AgCuHgGeTe4 in I-4 by r2SCAN+rVV10 => cell volume per atom 29.8 Å³/atom
C30H36N2O2 in P-1 by hybrid DFT (HSE06) => calculated electronic band gap 3.31 eV